a-Ti$_{0.6}$Nb$_{0.26}$Hf$_{0.14}$O$_x$ by r²SCAN+rVV10 (remark: a learned potential made the glass) → electronic dielectric constant 5.23, static dielectric constant 27.5
a-Hf$_{0.54}$Zr$_{0.33}$Al$_{0.13}$O$_x$ by r²SCAN+rVV10 (remark: a learned potential made the glass) → electronic dielectric constant 4.36, static dielectric constant 20.5
a-Zn$_{0.6}$Ga$_{0.4}$O$_x$ by r²SCAN+rVV10 (remark: a learned potential made the glass) → electronic dielectric constant 3.83, static dielectric constant 11.6
amorphous Si55B23Al22 oxide by r²SCAN+rVV10 (remark: a learned potential made the glass; the cells have voids) → electronic dielectric constant 2.19, static dielectric constant 4.42
amorphous Sn56Zn23In21 oxide by r²SCAN+rVV10 (remark: a learned potential made the glass) → electronic dielectric constant 4.33, static dielectric constant 14.8
amorphous silicon aluminum oxynitride (Si$_{0.61}$Al$_{0.39}$O$_{1.182}$N$_{0.415}$) by r²SCAN+rVV10 (remark: a learned potential made the glass) → electronic dielectric constant 2.92, static dielectric constant 6.82
a-Al$_{0.45}$B$_{0.27}$Si$_{0.23}$Ba$_{0.05}$O$_x$ by r²SCAN+rVV10 (remark: a learned potential made the glass; the cells have voids) → electronic dielectric constant 2.44, static dielectric constant 6.36
amorphous ZrTiO4 by r²SCAN+rVV10 (remark: a learned potential made the glass) → electronic dielectric constant 5.14, static dielectric constant 26.2
a-As–Se–S (33 at.% As, 43 at.% Se and 24 at.% S) by r²SCAN+rVV10 (remark: a learned potential made the glass) → electronic dielectric constant 7.28, static dielectric constant 11.2
a-SiNH (atomic ratio Si:N:H = 35:40:25, 2.062 g/cc) by r²SCAN+rVV10 (remark: a learned potential made the glass) → electronic dielectric constant 3.35, static dielectric constant 5.66
amorphous Si93Al7 oxynitride with 35% N by r²SCAN+rVV10 (remark: a learned potential made the glass) → electronic dielectric constant 2.81, static dielectric constant 5.62
amorphous silicon barium magnesium oxynitride (Si$_{0.59}$Ba$_{0.28}$Mg$_{0.13}$O$_{0.746}$N$_{0.563}$) by r²SCAN+rVV10 (remark: a learned potential made the glass) → electronic dielectric constant 3.35, static dielectric constant 11.3
a-Nb$_{0.37}$La$_{0.36}$Hf$_{0.27}$O$_x$ by r²SCAN+rVV10 (remark: a learned potential made the glass) → electronic dielectric constant 4.42, static dielectric constant 24.1
a-In$_{0.35}$Zn$_{0.26}$W$_{0.2}$Sn$_{0.19}$O$_x$ by r²SCAN+rVV10 (remark: a learned potential made the glass) → electronic dielectric constant 4.28, static dielectric constant 17.3
amorphous Si80Mg20 oxynitride with 80% N by r²SCAN+rVV10 (remark: a learned potential made the glass) → electronic dielectric constant 3.76, static dielectric constant 8.99
amorphous silicon calcium oxynitride (Si$_{0.94}$Ca$_{0.06}$O$_{1.248}$N$_{0.461}$) by r²SCAN+rVV10 (remark: a learned potential made the glass; the cells have voids) → electronic dielectric constant 2.62, static dielectric constant 5.37
amorphous In54Sn24Zn14Si8 oxide by r²SCAN+rVV10 (remark: a learned potential made the glass) → electronic dielectric constant 4.16, static dielectric constant 14.8
amorphous Zr51Pb49 oxide by r²SCAN+rVV10 (remark: a learned potential made the glass) → electronic dielectric constant 4.63, static dielectric constant 22.1
amorphous indium gallium tin oxide (In$_{0.38}$Ga$_{0.35}$Sn$_{0.27}$O$_{1.635}$) by r²SCAN+rVV10 (remark: a learned potential made the glass) → electronic dielectric constant 4.17, static dielectric constant 15.2
a-Zn$_{0.4}$Sn$_{0.23}$Al$_{0.21}$In$_{0.16}$O$_x$ by r²SCAN+rVV10 (remark: a learned potential made the glass) → electronic dielectric constant 3.93, static dielectric constant 13.9
amorphous hafnium yttrium silicon oxynitride (Hf$_{0.5}$Y$_{0.39}$Si$_{0.11}$O$_{1.475}$N$_{0.22}$) by r²SCAN+rVV10 (remark: a learned potential made the glass) → electronic dielectric constant 4.26, static dielectric constant 18.8
amorphous aluminum hafnium oxynitride (Al$_{0.83}$Hf$_{0.17}$O$_{1.001}$N$_{0.389}$) by r²SCAN+rVV10 (remark: a learned potential made the glass) → electronic dielectric constant 3.65, static dielectric constant 11.4
a-Sn$_{0.66}$Si$_{0.27}$Zn$_{0.07}$O$_x$ by r²SCAN+rVV10 (remark: a learned potential made the glass) → electronic dielectric constant 3.64, static dielectric constant 11.1
a-Zn$_{0.58}$Ga$_{0.24}$Si$_{0.18}$O$_x$ by r²SCAN+rVV10 (remark: a learned potential made the glass) → electronic dielectric constant 3.37, static dielectric constant 11.2